perovskite BaTiO₃:Sr,Hf (2 Sr_Ba + 2 Hf_Ti per 8 f.u.), single SQS, relaxed to zero stress by HSE06 on r2SCAN+rVV10 geometries (remark: not checked against measurements) -> total energy minus the combined energy of 0.75 BaTiO₃ and 0.25 SrHfO₃, each in the perovskite structure -7.2 meV per formula unit